We ran r2SCAN on FeGe in C2/m and found that its PDOS(EF) of iron 3d orbitals per eV per atom of Fe is 0.61, its PDOS(EF) of germanium 4s orbitals per eV per atom of Ge is 0.056 and its PDOS(EF) of germanium 4p orbitals per eV per atom of Ge is 0.19.
We ran r2SCAN on CaPd2As2 in P4/mmm and found that its PDOS(EF) of calcium 3d orbitals per eV per atom of Ca is 0.16, its PDOS(EF) of palladium 4d orbitals per eV per atom of Pd is 0.23, its PDOS(EF) of arsenic 4s orbitals per eV per atom of As is 0.067 and its PDOS(EF) of arsenic 4p orbitals per eV per atom of As is 0.29.
When SnInMg in No. 10 is calculated with r2SCAN, the PDOS(EF) of indium 5s orbitals per eV per atom of In is 0.098, the PDOS(EF) of indium 5p orbitals per eV per atom of In is 0.42, the PDOS(EF) of tin 5s orbitals per eV per atom of Sn is 0.088 and the PDOS(EF) of tin 5p orbitals per eV per atom of Sn is 0.51.
When SrIrAl4 in Cmcm is calculated with r2SCAN, the PDOS(EF) of strontium 4d orbitals per eV per atom of Sr is 0.43, the PDOS(EF) of iridium 5d orbitals per eV per atom of Ir is 0.32 and the PDOS(EF) of aluminum 3p orbitals per eV per atom of Al is 0.32.